Simulation summary

- Cu3In2GaO6 (C2/m): hybrid DFT (HSE06) calculated energy gap 1.83 eV
- HfTiCN (R3m), under an applied pressure of 7.5 GPa: r²SCAN+rVV10 volume 10.6 Å3/atom
- La2AgAl7 (P-4m2): DFT (PBEsol) (remark: without LO-TO splitting) highest Γ-point phonon frequency 392 1/cm
- Zr3Nb3Ir2 (R32): WC average DOS within approximately ±0.2 eV of the Fermi level 0.818 states/eV per atom
- Be2CdZnO4 (P3m1): DD-r²SCANH+SOC calculated E_g^dir 2.682 eV
- beta-SrGeP2O8: DFT (PBEsol) ΔE_f -2.42 eV atom⁻¹
- AlInGaBSb4 (Pm): PET-MAD-S 1.6 (machine-learned potential) ΔE_f 0.01 eV atom⁻¹
- Cu2SnTe3 (Imm2), under biaxial strain of +1.6% in the (001) plane: hybrid DFT (HSE06) strain energy 2.846 meV per atom, average in-plane stress (σ_xx + σ_yy)/2 (tensile > 0) 0.960 GPa
- Al4InP3Se3 (Pmm2): hybrid DFT (HSE06) calculated energy gap 1.89 eV
- Ca2PtAuP2 (P-6m2), under biaxial strain of +3% in the (001) plane: DFT (r2SCAN) lowest Γ-point phonon frequency excluding acoustic modes (imaginary reported as negative) 45.70 1/cm
- Mg4Mn3RuAl4 (Immm): DFT (r2SCAN) (remark: doubtful) VRH shear modulus G 44.01 GPa, VRH-averaged elastic modulus E 107.1 GPa, highest zone-center phonon frequency of the computed cell 376.0 1/cm, mixing energy relative to MgRuAl and MgMnAl in the Pmmm structure -19.23 meV per atom, ν_H 0.217, longitudinal wave velocity of the polycrystalline aggregate 6.016 km/s
- In4GeS3 (I4/mmm), +1% [100] uniaxial strain: DFT (PBEsol) volume 21.7 Å3/atom